Computed values

Calculations on an O atom (in OS; bonded to S) of reacted SOCl2 (split into ClOS (on Ir and O) and Cl (on Ir)) on Ir(111) with a quarter monolayer of O adsorbed at fcc hollows in a (2×2) pattern (at a coverage of 0.98/nm²) with PBEsol ΔSCF on r2SCAN+rVV10 geometries (remark: not checked against measurements; other products may be lower) yield an O 1s binding energy shift relative to O bonded to S in gas-phase SOCl2 (work function of the adsorbate-free surface added) of -2.65 eV.

With HSE06, we obtain for a missing oxygen atom with 2 added hydrogen atoms near the Ge(001)/GeO2 interface (0.4 Å from interface 1 on the amorphous GeO2 side) (remark: one site in one model) a spin-only total magnetic moment of the supercell, charge state +2 of 0.00 Bohr magnetons.

With HISS, we obtain for a Si₂O≡Si• centre near the interface of SiO2 on Si0.75Ge0.25(001) pseudomorphically strained to Si (0.7 Å into the Si0.75Ge0.25 from interface 2, total charge 0, reaction: Si-F → bare Si + F in a nearby bond) (remark: one path at one site in one model; not checked against measurements) a ΔE = E_final − E_initial of 2.27 eV.

With PBEsol ΔSCF on r2SCAN+rVV10 geometries, we obtain for a surface Hf atom (bonded to 6 O, and to F of the adsorbate; 1.2 Å below the adsorbate-free surface's top heavy atom) beside reacted NF3 (split into N (on O) and 3 × F (on Hf)) on bare monoclinic-phase HfO2 (001) substrate (at a coverage of 0.95/nm²) (remark: its lab check passed, but had no case like this; the surface is metastable, as it has a lower form; other products may be lower; less sure for a transition metal in a compound) a ΔBE(Hf 4f7/2) vs. the substrate peak of 0.11 eV.

Calculations on Si vacancy (V_Si) diffusion in niobium disilicide (P6_222) (self-diffusion, chemical potentials bounded by the elemental phases or spontaneous vacancy formation, competing compounds not considered) with RPBE on r2SCAN geometries (remark: the same calculation in r2SCAN missed its lab check; diffusion in real samples may be far faster) yield an E_a for diffusion, equilibrium c_v, Nb-rich of 2.14 eV and an E_a for diffusion, equilibrium c_v, Si-rich of 2.93 eV.

With r2SCAN on r2SCAN+rVV10 geometries, we obtain for one CH4 molecule in amorphous As2Se3 network (remark: not checked against measurements; a learned potential made the glass) an energy of solution at the energetically preferred site (w.r.t. the free gas, negative means bound, median of 5 model cells) of 0.17 eV.

Calculations on a regular Si-O bond near the interface of an orthorhombic Hf0.5Zr0.5O2(100) film on amorphous SiO2 (0.6 Å into the amorphous SiO2 from interface 1, total charge 0, reaction: among the atoms of Si-O + NH3, a step that breaks Hf-O, Hf-O and N-H and forms Hf-O and O-H) with HSE06 + transition-state theory with a kT/h prefactor (remark: one path at one site in one model; a more direct path may be much lower; not checked against measurements) yield a log₁₀ of the forward reaction rate (s⁻¹) including zero-point energy at 125 °C of -20.7, a log₁₀ of the forward reaction rate (s⁻¹) including zero-point energy at 400 °C of -6.7, a log10 k_r (s⁻¹, ZPE-corrected, T = 125 °C) of 10.0 and a log10 k_r (s⁻¹, ZPE-corrected, T = 400 °C) of 11.4.

Calculations on Si substituting for Al adjacent to Mg substituting for Al in aluminium nitride (in the q = 0 charge state) with r2SCAN (remark: such values missed their lab check) yield a N 1s initial-state CLS (binding-energy scale, perfect-crystal reference) of one atom at a distance of 1.1 Å from the defect centre of 0.14 eV, a N 1s binding-energy shift from the defect-free crystal in the initial-state approximation (average of 2 atoms 2.4 Å from the defect center) of 0.79 eV, a nitrogen 1s initial-state core-level shift (CLS) in binding energy with respect to the pristine crystal, for the one atom with the lower value among 2 inequivalent types 2.6 Å from the center of the defect of -0.77 eV, a N 1s BE shift vs. defect-free bulk in the initial-state approximation (single atom 2.6 Å from the defect centre, higher-valued of 2 environments at this distance) of -0.64 eV, a N 1s initial-state CLS (binding-energy scale, perfect-crystal reference) of one atom at a distance of 3.2 Å from the defect centre of 0.75 eV and a nitrogen 1s initial-state core-level shift (CLS) in binding energy with respect to the pristine crystal, for the one atom with the lower value among 2 inequivalent types 3.4 Å from the center of the defect of -0.77 eV.

With PBEsol ΔSCF on HSE06+D3(BJ) geometries, we obtain for an O atom (bonded to 2 Hf at 1.89 to 2.07 Å with an angle of 144°; 0.0 Å from the defect's centre; 2.0 Å into the amorphous HfO2 from the interface) at an O dangling bond (backed by one Hf) (charge -1; 2.0 Å into the amorphous HfO2 from the interface) in a stack of amorphous HfO2 on monolayer WS2 (remark: atoms' shifts narrowly missed their lab check; one small model of the interface) an oxygen 1s binding energy minus its average over the interior of the amorphous HfO2 lacking the defect of -1.34 eV, an O 1s ΔBE (initial-state part, ref. mean BE inside a-HfO2 without the defect) of -1.25 eV and a screening contribution to the O 1s binding-energy shift with respect to the average inside the a-HfO2 without the defect of -0.09 eV.

Calculations on the band of the torsion of CH3 bonded to two Rh (one mode per cell) at the reacting site after the step AlMe3 → AlMe2* + Me* on adsorbate-free Rh(111) (A_cell = 1.0 nm²) with PBEsol (remark: not checked against measurements; the product may have lower forms) yield an IR intensity per cell with the field normal to the surface of 0.0 km/mol.

With HSE06, we obtain for a Ga vacancy near the interface of Al2O3 on As-terminated In0.5Ga0.5As(001) (8.3 Å into the In0.5Ga0.5As from interface 1, the upper As-terminated (001) face of In0.5Ga0.5As against Al2O3, at a site bonded to 4 As) (remark: one site in one model; a metastable level; not converged with the cell's size; a broken-symmetry spin state; this method missed its lab check) a Franck–Condon (vertical) charge transition level, -1 → -2, above the In0.5Ga0.5As valence band edge of 0.35 eV, a reorganisation energy released in charge state -2 after vertical charge transition from -1 of 0.20 eV, a Franck–Condon (vertical) charge transition level, -2 → -1, above the In0.5Ga0.5As valence band edge of 0.02 eV, a reorganisation energy released in charge state -1 after vertical charge transition from -2 of 0.13 eV and a 1D configuration coordinate offset ΔQ, charge states -1/-2 of 4.3 amu^½ Å.

With r2SCAN on HSE06 geometries, we obtain for a substitutional Ru atom in germanium (at the measured lattice, charge -1, spin 1/2, about C3v symmetry, nucleus: Ge with 4 Ge at 2.45 Å, 6.23 Å from the atom with the most spin, mean of 3 alike) (remark: sensitive to the k-mesh; rough, as it's sensitive to the k-mesh; the isotropic part lacks core polarization) an isotropic hyperfine coupling A_iso of the ⁷³Ge nucleus of -23.7 MHz and a ⁷³Ge dipolar hyperfine constant T (A∥ = a_iso + 2T) of -0.94 MHz.

Calculations on an O atom (bonded to 1 In and 2 Ga; to 2 In and 2 Ga without the defect; 1.96 Å from the defect) at an O vacancy (charge +2; the missing O was bonded to 1 In, 2 Ga and 1 Zn; nearest metals Zn at 2.4 Å, Ga at 2.5 Å, In at 2.8 Å, Ga at 2.9 Å and Ga at 3.5 Å) in a-In–Ga–Zn–O with cation ratio In:Ga:Zn = 3:2:1 with r2SCAN (remark: not checked against measurements; a learned potential made the glass; without the cell's charged background, about 0.2 eV higher per unit of positive charge; with the core hole its sign may differ) yield a ΔE_B(O 1s, initial state) with respect to the pristine-film O average of 0.88 eV and an initial-state O 1s core-level binding energy shift relative to the same atom in the defect-free structure of 0.26 eV.

Calculations on Zn on Al's site near the interface of amorphous Al2O3 on amorphous InGaZn4O7 (5.1 Å into the amorphous Al2O3 from interface 2, at a site bonded to 5 O) with HSE06 (remark: one site in one model; a metastable level; includes a wider rearrangement of the stack; involves a charge at which the stack's own anions bond to each other; not converged with the cell's size; this method missed its lab check) yield a +1/0 trap level above the valence band edge of amorphous InGaZn4O7 of 2.21 eV, an E_C − E_t (+1/0, a-InGaZn4O7) of 0.26 eV, a +1/0 trap level above the valence band edge of amorphous Al2O3 of 2.03 eV and an E_C − E_t (+1/0, a-Al2O3) of 3.41 eV.

With ωB97X-D3(BJ), we obtain for the pre-reactive complex for gas-phase ligand exchange between Al(C2H5)(CH3)2 and Zn(C2H5)2 to form Al(C2H5)2(CH3) and Zn(C2H5)(CH3) (singlet state) an entropy change from the isolated reactants at 298 K and 1 bar of -193.5 J/(mol K) and a sum of Hirshfeld charges on the atoms of the first reactant of -0.17 e.

With r2SCAN, we obtain for a Ga atom (bonded to 4 O; 3.59 Å from the defect) at interstitial H (charge -1; as a hydroxyl; nearest metals In at 2.7 Å, Zn at 2.7 Å, Zn at 2.7 Å, Ga at 2.9 Å and Zn at 3.0 Å) in a-In–Ga–Zn–O with cation ratio In:Ga:Zn = 2:1:2 (remark: such values missed their lab check; a learned potential made the glass; metals trap two of the electrons, and in HSE06 such forms are almost never as stable as charge +1; includes a lasting rearrangement of the glass) a NQCC C_Q for Ga-71 of 9.6 MHz and a η (EFG) of 0.49.

Calculations on wurtzite Al0.75Sc0.25N:Si with 6.25% cation-site substitution and 2.08% of cation sites vacant for charge compensation ((0001) layer under equibiaxial strain of +2%, one Al32Sc12Si3N48 special quasi-random cell, domain-wall-free polarity inversion through the h-BN-like layered structure) with HSE06 on r2SCAN+rVV10 geometries yield a calculated band gap E_g (at the transition state) of 3.05 eV.

Calculations on F at the fcc Cu Σ17(410)[001] symmetric tilt grain boundary (solute swapped for a Cu atom 0.8 Å from the plane of the boundary, one per 0.79 nm² of boundary area) with r2SCAN (remark: this method missed its lab check) yield a ΔE_seg (bulk Cu substitutional reference, negative = exothermic segregation) of -1.17 eV.

With ωB97M-V//ωB97X-D3(BJ), we obtain for the gas-phase ligand exchange Ti(CH3)Cl3 + Zn(C2H5)2 → Ti(C2H5)(CH3)Cl2 + Zn(C2H5)Cl (remark: not checked against measurements; part of the path wasn't followed, so the barrier may be higher) a ΔH‡(298 K) from separated reactants on the singlet surface of 0.3 kJ/mol.

Calculations on N substituting for O adjacent to Al substituting for Zr in hafnium zirconate (Pc) (polar orthorhombic phase, Hf and Zr in alternate (001) planes, charge +1, spin 1/2, on the O site with 1 Hf and 2 Zr at a mean 2.11 Å, about C1 symmetry, nucleus: O with 2 Hf at 2.03 to 2.13 Å and 1 Zr at 2.11 Å, 2.61 Å from the atom with the most spin) with r2SCAN on HSE06 geometries (remark: in a test radical the isotropic part was over 25% off the all-electron value) yield a ¹⁷O A_iso of -10.0 MHz and an axial component of the ¹⁷O hyperfine tensor, (A∥ − A_iso)/2 of -5.43 MHz.

Calculations on the reaction Co(tmeda)Cl2* → CoCl2* + tmeda* on Si-terminated CoSi2(111) precovered with 16.1 Si per nm² (1.49 nm² cell, tmeda: tetramethylethylenediamine) with r2SCAN+rVV10//rev-vdW-DF2 (remark: the same calculation in rev-vdW-DF2 missed its lab check on clean surfaces' barriers; the clean surface was searched harder than the layer; only an estimate, as no saddle converged; a reactant or product has no intact minimum) yield a ΔΔE_TS (covered − clean, each vs. gas phase) of -0.02 eV.

With LC-ωPBE-D3(BJ)/SMD//B3LYP-D4, we obtain for the aqueous cleavage of the Si-Si bond of SiH-Si at a corner of a ten-atom cage cut from silicon and capped with H, as on a (111) face (a cluster model of silicon) by water (helped by NH3) (3 additional explicit water molecules, 1 M etchant, direct pathway without adduct formation) (remark: this method missed its lab check; the change with temperature is unreliable) a log₁₀(k_TST/s⁻¹) per bond (80 °C, [etchant] = 1 M) of -3.8.

Calculations on the gas-phase abstraction Rh(MeCp)(chd) + CH3 → Rh(cyclo[CH2CHCHCHCHCH])(MeCp) + CH4 (chd: 1,3-cyclohexadiene) with ωB97M-V//ωB97X-D3(BJ) (remark: this method missed its lab check on activation energies) yield an enthalpic barrier at 298 K from infinitely separated reactants along the doublet reaction path of 31.6 kJ/mol.

With HSE06, we obtain for Sr substituting for La adjacent to Si substituting for La in hexagonal lanthanum(III) oxide (charge +1, spin 1/2, about C1 symmetry, nucleus: O with 4 La at 2.37 to 2.45 Å, 2.88 Å from the atom with the most spin) (remark: a lower, rearranged state exists) an atomic p spin population ρ_p (PAW sphere) of 0.030 electrons.

With r2SCAN on HSE06 geometries, we obtain for interstitial H adjacent to a vacancy on the In sublattice in indium monophosphide (charge -1, spin 1/2, about Cs symmetry, nucleus: In with 4 P at 2.55 to 2.57 Å, 2.56 Å from the atom with the most spin) a site spin magnetisation (Voronoi-cell integration) of -0.001 electrons.

Calculations on Bi_5 cluster on Ru(0001) fully covered with H occupying the fcc hollow sites (without surface reaction) with r2SCAN+rVV10 (remark: this method missed its lab check; a larger cell may hold a lower, longer shape) yield a heaped or upright minus flat-lying energy difference of 0.88 eV.

With r2SCAN+rVV10, we obtain for a stepped Al(100) surface with a single Cr adatom at a close-packed step a nearest-neighbor Al distance at the step foot of 2.65 Å and a Hirshfeld local magnetic moment magnitude at the bottom of the step of 4.19 Bohr magnetons.

With rev-vdW-DF2, we obtain for the reaction SiH3OCH(CH2N(CH3)2)(CH3)* → SiH2OCH(CH2N(CH3)2)(CH3)* + H* on Ni(111) (remark: not checked against measurements) a surface reaction energy ΔE, each adsorbate in its own cell of -2.04 eV.

Calculations on an extra Zn atom in amorphous La2Si2O7 (charge +1, Fermi level at mid-gap, mean over cells' lowest sites) with HSE06 on r2SCAN geometries (remark: not checked against measurements; a learned potential made the glass; charge or spin leaves the guest in some cells) yield a solution energy relative to a free Zn atom of -0.23 eV.

With r2SCAN+rVV10//rev-vdW-DF2, we obtain for Zn(C2H5)2 adsorbed on the Mo(110) surface precovered with 8.0 × 10^14 Cl atoms/cm² (lateral cell area: 1.12 nm²) (remark: a rough estimate, and no saddle) a penetration energy of the molecule through the preadsorbed layer vs. gas phase of 0.10 eV.

With LAK on r2SCAN geometries, we obtain for a Ga atom (bonded to 4 O; 3.85 Å from the defect) at an O vacancy (charge 0; the missing O was bonded to 2 In and 1 Zn; nearest metals Zn at 1.3 Å, In at 2.1 Å, In at 2.2 Å, Ga at 2.9 Å and Ga at 3.0 Å) in a-In–Ga–Zn–O with cation ratio In:Ga:Zn = 2:1:3 (remark: such values missed their lab check; a learned potential made the glass) a NQCC C_Q for Ga-71 of -7.6 MHz.

With LAK on r2SCAN geometries, we obtain for an O atom (bonded to 1 Ga and 2 Zn at 1.79 to 1.93 Å) in a-In–Ga–Zn–O with cation ratio In:Ga:Zn = 1:3:6 (defect-free quenched configuration #5) (remark: such values missed their lab check; a learned potential made the glass) a ¹⁷O quadrupole coupling C_Q (eQV_zz/h) of 4.88 MHz.